| crystal | system | functional | shortest N_ads–La_surf bond distance [Å] | shortest H_ads–La_surf bond distance [Å] | shortest Si_ads–O_surf bond distance [Å] | largest change in d(Si–H) from the free to the adsorbed molecule [Å] | largest change in d(Si–N) from the free to the adsorbed molecule [Å] | largest change in d(C–N) from the free to the adsorbed molecule [Å] |
|---|---|---|---|---|---|---|---|---|
| SiH2(NHtBu)2 adsorbed on bare hexagonal La2O3(0001) | coverage 0.83 × 10¹⁴ cm⁻², molecular state | r²SCAN+rVV10 | 2.73 | 2.58 | 1.68 | 0.224 | 0.084 | 0.016 |